DFT results

crystal; space group; measured; functional; result
Ta4CS5; C2/m; -; r2SCAN; "unscreened Drude ħω_p 2.90 eV; lowest principal unscreened plasma frequency 0.64 eV; ħω of the lowest plasmon 22.02 eV; solar absorptivity of the opaque material 55 %; daylight transmittance of a 10 nm film 27 %; width of the hyperbolic region 0.60 eV"
MnFeCo2; Imm2; -; r2SCAN; "average QTAIM atomic volume of Mn 11.1 Å3; average QTAIM atomic volume of Fe 11.6 Å3; average QTAIM atomic volume of Co 12.2 Å3"
Na2PbF6; P-31m; -; r2SCAN; "electron DOS effective mass 0.88 m_e; 300 K effective density of conduction-band states N_C 2.1e+19 per cm³; hole effective mass 17 m_e; effective hole mass for density of states calculations 26 m_e; N_v at room temperature 3.3e+21 per cm³; energy offset between the first and second valence bands 0.00 eV"
PbFeO4; P2/c; -; r2SCAN+U; electron effective mass m* 1.70 m_e
KSrCrF6; P-31c; -; r2SCAN+U; "principal component of the electric field gradient at the potassium site 0.93 ×10²¹ V/m²; η_Q(K) 0.00; magnitude of e²qQ/h at the K site 1.36 MHz; frequency of the uppermost K NQR line 0.679 MHz; principal component of the electric field gradient at the strontium site 8.67 ×10²¹ V/m²; η_Q(Sr) 0.00"
Y4Te3Se4; C2/m; -; r2SCAN+rVV10; "B/G 1.97; longitudinal sound velocity v_L 3.98 km s⁻¹; S-wave velocity V_S 2.19 km s⁻¹; Debye-averaged speed of sound 2.44 km s⁻¹; T_D 235 K; minimal lattice thermal conductivity (k_min) 0.49 W m⁻¹ K⁻¹"
ZrI2; P-1; ZrI2 (phase not stated): formation enthalpy -259 kJ/mol (298 K); r2SCAN+rVV10; "energy above the ground-state hull 59 meV atom⁻¹; energy of cohesion 3.95 eV atom⁻¹; crystal density 5.54 g/cm3; ΔH_f (incl. SOC) -0.973 eV atom⁻¹"
Ba2Sn2Sb2P; C2/m; -; r2SCAN+rVV10; "minimum Sn–P interatomic distance 2.60 Å; minimum Sn–Sb interatomic distance 2.90 Å; minimum Ba–P interatomic distance 3.24 Å"
Y2Ir4CuSi3; P-4m2; -; r2SCAN; "CIE 1976 lightness 78; colour parameter a* 2; b* value 4; chroma in the CIE L*a*b* colour space 5"
FeF6; C2/c; -; r2SCAN+U+rVV10; "Fe 3d orbital occupancy per atom 5.5; mean energy of the filled iron 3d states measured from the valence band edge -5.67 eV; F 2p orbital occupancy per atom 5.3; mean energy of the filled fluorine 2p states measured from the valence band edge -2.62 eV"
BaWS4; I41/a; -; r2SCAN+rVV10; computed E_g^dir (with SOC) 1.79 eV
Rb2Mn3O4; C2/c; -; r2SCAN+U; computed band gap E_g 1.5 eV